Computed values

O interstitial at the asymmetric Σ27 (1 -4 1)/(-11 -4 5) grain boundary in fcc Rh (35.4° misorientation), site no. 46 of 146 in order of increasing energy from a machine-learning potential, 1.09 solutes per nm² by PBEsol (remark: not checked against measurements) -> segregation energy relative to the most stable bulk Rh site (negative = bound) -1.35 eV